DFT results

SrCa$_{2}$Pd$_{2}$ (space group P4/mbm, #127), neutral vacant Pd site, 30-atom simulation cell
functional: HLE17
DOS near E$_{F}$ (about ±0.4 eV): 0.513 states/eV per atom

Ge11Si (space group Pm), Al substituting for Si, 1 in 4
functional: DFT-r2SCAN
a-axis length: 6.929 Å
unit cell dimension b: 4.002 Å
lattice constant c: 9.800 Å
mean distance between the dopant and its 4 nearest neighbours: 2.460 Å
lattice volume change on a per-atom basis: 0.462 %

Hf3Ta4C7 (space group C2/m), neutral C vacancy (site 1 of 4), 42-atom cell, from the pure elements
functional: r²SCAN+SOC
remark: doubtful: it includes the strain energy of another functional's geometry
defect formation enthalpy ΔH$_{f}$: 1.04 eV

Pt$_{2}$PdTe$_{6}$, (11-20) film, film thickness ca. 10 Å, Miller–Bravais indices {10-10} in the hexagonal parent, S substitution at the outermost Te positions
functional: DFT-r2SCAN
work function φ: 5.60 eV

SrAgBiSe$_{3}$(010) surface (space group P2$_{1}$/m, #11), 8.4 Å thin film
functional: rev-vdW-DF2
IP: 5.33 eV

Au3AgCu2 (space group P4/mmm)
functional: DFT-PBEsol
DOS near E$_{F}$ (about ±0.2 eV): 0.302 states/eV per atom

HfZrZn$_{4}$, (100) film, ~8 Å thick ({11-20} of the parent hexagonal lattice)
functional: vdW-DF3-opt2
DOS near E$_{F}$ (about ±0.2 eV): 1.057 states/eV per atom

CoCu$_{2}$Al$_{4}$ (space group C2/m, #12)
functional: DFT-PBEsol
lowest zone-center optical phonon frequency (negative if imaginary): 80.57 cm⁻¹